r2SCAN meta-GGA gives the calcium vanadium nitride Ca2VN3 (C2/c, No. 15) a theoretical band gap of 2.0 eV.
HSE06 hybrid DFT predicts that Ba8SrCa3W4O24 (P-1, No. 2) has a theoretical band gap of 4.3 eV.
HSE06 hybrid DFT predicts that the tin fluoride Sn5F12 (P21/c, No. 14) has a theoretical band gap of 4.6 eV.
HSE06 hybrid DFT gives C6H5ClN2O (P21/c, No. 14) a theoretical band gap of 4.9 eV.
HSE06 hybrid DFT predicts that LiAc2HS3 (Immm, No. 71) has a theoretical band gap of 2.0 eV.
r2SCAN meta-GGA predicts that intermetallic Mo2Ga5 (P4/mbm, No. 127) has a theoretical band gap of 0.0 eV.
r2SCAN meta-GGA gives K7SrY2B15O30 (R32, No. 155) a theoretical band gap of 5.1 eV.
r2SCAN+rVV10 gives the lead indium iodide PbIn2I6 (R3, No. 146) a theoretical band gap of 1.1 eV.
r2SCAN+rVV10 gives the lithium gallium tin bromide LiGa2SnBr5 (Cmc21, No. 36) a theoretical band gap of 2.5 eV.
r2SCAN+rVV10 gives the lithium zirconium selenide LiZr3Se6 (P-3m1, No. 164) a theoretical band gap of 0.0 eV.
HSE06 hybrid DFT predicts that the barium silver gold oxide Ba4AgAuO (Cmcm, No. 63) has a theoretical band gap of 0.0 eV.
HSE06 hybrid DFT predicts that the yttrium scandium iodide YScI4 (P2/m, No. 10) has a theoretical band gap of 0.0 eV.
r2SCAN meta-GGA predicts that intermetallic MgIn8Sn2 (P4/mmm, No. 123) has a theoretical band gap of 0.0 eV.
HSE06 hybrid DFT gives the lead zirconium tantalum oxide Pb4Zr2Ta2O13 (P1, No. 1) a theoretical band gap of 2.8 eV.
r2SCAN meta-GGA predicts that Y8GaSe4S3 (R-3m, No. 166) has a theoretical band gap of 0.0 eV.
HSE06 hybrid DFT gives C8H4Cl12CuN6 (P-1, No. 2) a theoretical band gap of 3.8 eV.